Computed values

At the mBEEF level, triclinic C₁₀H₄O₂Se₄ (P1̄, No. 2) shows a calculated minimum direct band gap of 1.040 eV.
At the r2SCAN level, hexagonal Al₃BN₄ (P6̄m2, No. 187) shows a mean atomic volume of 9.0 Å^3/atom.